{"compound": "AsTaY", "space_group": "I4/mmm", "system": "+2.25% biaxial strain parallel to (001)", "method": "r2SCAN+SOC", "DOS within ~0.2 eV of EF [states/eV per atom]": 0.598, "strain-induced change in total energy [meV atom⁻¹]": 16.53, "⟨σ∥⟩ (tension positive) [GPa]": 5.471}
{"compound": "hexagonal tungsten carbide", "system": "+2.4% strain applied along the [0001] axis", "method": "optPBE-vdW", "DOS within ~0.2 eV of EF [states/eV per atom]": 0.134, "strain-induced change in total energy [meV atom⁻¹]": 15.55, "uniaxial stress σ (positive in tension) [GPa]": 19.31}
{"compound": "Ga6Sr", "space_group": "P4/mmm", "method": "r2SCAN+SOC", "DOS within ~0.2 eV of EF [states/eV per atom]": 0.315}
{"compound": "Sc2Zn6Zr", "space_group": "P6/mmm", "method": "DFT-r2SCAN", "DOS within ~0.2 eV of EF [states/eV per atom]": 0.701}
{"compound": "HfRh", "space_group": "Pmma", "method": "WC", "DOS within ~0.2 eV of EF [states/eV per atom]": 0.797, "mean Fermi velocity ⟨vF⟩ [10⁵ m/s]": 4.808}
{"compound": "NbRuTa2", "space_group": "P4/mmm", "system": "-2.25% biaxial strain parallel to (100)", "method": "DFT (LDA)", "DOS within ~0.2 eV of EF [states/eV per atom]": 0.515, "mean Fermi velocity ⟨vF⟩ [10⁵ m/s]": 5.640, "strain-induced change in total energy [meV atom⁻¹]": 19.51, "⟨σ∥⟩ (tension positive) [GPa]": -9.048}
{"compound": "IrMo3Zr2", "space_group": "R-3m", "system": "+3% [11-20]/[1-100] shear strain", "method": "r2SCAN-L", "DOS within ~0.2 eV of EF [states/eV per atom]": 0.773}
{"compound": "AlB2-type HfB2", "space_group": "P6/mmm", "system": "+3% uniaxial strain along [11-20]", "method": "MN12-SX", "DOS within ~0.2 eV of EF [states/eV per atom]": 0.087}